DFT results

We ran harmonic transition-state theory on r²SCAN+rVV10//rev-vdW-DF2 on I atom transfer from adsorbed TiI3 to the Si-terminated C54-TiSi2(111) surface, leaving TiI2* (remark: the same calculation in rev-vdW-DF2 missed its lab check on barriers) and found that its log10 kf(200 °C) in s⁻¹ is 7.6, its log10 kf(300 °C) in s⁻¹ is 8.4, its log10 kf(400 °C) in s⁻¹ is 9.0 and its log₁₀(k_−1/s⁻¹), reverse step, per site with θ = 1 for each reacting adsorbate, T = 300 °C is 10.1. When the surface reaction Al(CH3)F2_ads → AlF2_ads + CH3_ads at the Al/Ni-terminated (110) surface of NiAl is calculated with harmonic transition-state theory on RPBE//rev-vdW-DF2, the log10 kf(200 °C) in s⁻¹ is 3.3, the log10 kf(300 °C) in s⁻¹ is 5.0, the log10 kf(400 °C) in s⁻¹ is 6.1, the log₁₀(k_−1/s⁻¹), reverse step, per site with θ = 1 for each reacting adsorbate, T = 300 °C is 11.8 and the common logarithm of the reaction probability per molecule striking the surface from the gas at 300 °C is -4.4.